Computed values

DFT (PBEsol) predicts that CoPdSi2 in P4/mmm has an average volume per atom of 12 A^3/atom. DFT (PBE) predicts that ordered Ge0.25Si0.75O2 in No. 143 (ε_biax = +2% in the (10-10) plane) has an average volume per atom of 17 A^3/atom.